DFT results

Crystal & Symmetry & Case & Theory & Result \\
\hline
Li2MnSnSe4 & I-4 & +3% biaxial strain in the (110) plane & GGA-PBEsol & magnetic moment per atom 0.00 μ_B/atom \\
CCrTaZr & P$\bar{6}$m2, no. 187 & - & PBEsol+DMFT & max. long-lived d moment (PM state) 0.658 μ_B; largest instantaneous d-shell magnetic moment 2.067 μ_B; quasiparticle mass enhancement 1/Z 1.278 \\
Ag6GeSO8 & I41/amd & +1% biaxial strain in the (001) plane, other dimensions held & GGA-PBEsol & elastic strain energy 1.110 meV/atom; mean biaxial stress (tension positive) 1.726 GPa \\
TaNbPd6 & P-6m2 & +2% biaxial strain in the (11-20) plane & GGA-PBEsol & density of states within about 0.2 eV of the Fermi energy 0.513 states/eV per atom; elastic strain energy 14.94 meV/atom; mean biaxial stress (tension positive) 7.838 GPa \\
C24H10F24N10Rh2 & P-1 & - & HSE & computed band gap 4.26 eV \\
AsAuSr & P6$_3$/mmc, no. 194 & in the SrAuP lattice & r²SCAN & elastic stiffness c44 35.53 GPa; Poisson's ratio from the Hill-averaged bulk and shear moduli 0.286; longitudinal acoustic velocity (polycrystalline average) 4.149 km/s; aggregate shear-wave velocity V$_S$ 2.273 km/s; Debye temperature from elastic constants 264.6 K \\
O$_4$TiV & I$\bar{4}$m2, no. 119 & (001)-plane biaxial strain: +1.5% & HSE & magnetic moment per atom 0.17 μ_B/atom \\
Sn5Se6 & R-3m & +2% biaxial strain in the (0001) plane & r²SCAN+rVV10 & density of states within about 0.4 eV of the Fermi energy 0.419 states/eV per atom; elastic strain energy 4.554 meV/atom; mean biaxial stress (tension positive) 1.286 GPa \\